Computed values

compound; space group; system; theory; remark; result
Ca₃GeN₃; R3̄, #148; neutral N vacancy, 28-atom cell; LDA; doubtful; "net spin moment of the cell 0.002 μB; largest spin moment on one atom 0.000 μB"
SrAu₂In; P6₃/mmc, #194; -; PBEsol; without LO-TO splitting; top optical phonon 139 cm⁻¹
Ca₂MgCu₂; P3̄m1, #164; neutral N at an interstitial site, 30-atom cell; v2-sregTM; -; density of states within about 0.4 eV of the Fermi level 0.580 states/eV per atom
PdNiCuIn₂; P3m1, #156; -; r2SCAN; -; energy of formation -0.18 eV per atom
LuNi(010) slab; Pnma, #62; 6.0 Å film; r²SCAN+rVV10; -; density of states within about 0.2 eV of the Fermi level 0.537 states/eV per atom
beta-Ni₂P₂O₇(110) slab; -; 14.9 Å film; r2SCAN; not the ground state; electron affinity 4.98 eV
ScBiRu₂O₆; R3, #146; substitutional Al on the Sc site, 1 in 4; BLYP; doubtful: it includes the strain energy of another functional's geometry; substitution energy 2.23 eV
Zr₂Sb(100) slab; I4/mmm, #139; 10.2 Å film; r2SCAN; -; "mean distance to the nearest neighbour 2.924 Å; distance between the film's outermost nuclei 8.463 Å; shortest distance between two atoms 2.846 Å"
CsYZnSe₃; Cmcm, #63; substitutional Bi on the Se site (4-fold site), 1 in 18; HSE06; doubtful: it includes the strain energy of another functional's geometry; substitution energy 3.65 eV
CaLa2HfO6; R3; Bi substituting for Hf, 1 in 4; HSE06; -; "calculated widest gap near the Fermi level 2.894 eV; calculated gap between filled and empty levels 1.103 eV; net spin moment of the cell 1 μB; largest spin moment on one atom 0.168 μB"
Ba2ZnBiSb; Cmc21; -; HSE06; -; "density 5.926 g/cm³; mean distance to the nearest neighbour 3.093 Å; lattice constant a 4.830 Å; lattice constant b 18.08 Å; lattice constant c 8.611 Å; mean distance from Bi to its 2 nearest neighbours 3.060 Å"
Lu₂Sc₄Zn₅Si; C2/m, #12; -; r2SCAN; -; "density of states within about 0.4 eV of the Fermi level 0.618 states/eV per atom; energy of mixing from Sc6Zn5Si and Lu6Zn5Si in the Cmmm structure 9.061 meV/atom"
Ti₃Ni₃GeSi₂; -; (10-10) film, about 10 Å thick (on the ordered crystal's own axes), with Pb for the outermost Si; HSE06; -; density of states within about 0.2 eV of the Fermi level 0.458 states/eV per atom
ZrSnS₂Se₂; Cm, #8; substitutional Bi on the Sn site (5-fold site), 1 in 4; r²SCAN+SOC; doubtful: it includes the strain energy of another functional's geometry; substitution energy 1.06 eV
Mn₃Fe₈Si₅; Pm3̄m, #221; -; MACE-MPA-0 (machine-learned potential); -; "longitudinal speed of sound in a polycrystal 6.876 km/s; transverse speed of sound in a polycrystal 3.972 km/s; elastic Debye temperature 595.6 K"
Ti₂IrGe₂; C2/m, #12; -; r2SCAN; -; energy of formation -0.64 eV per atom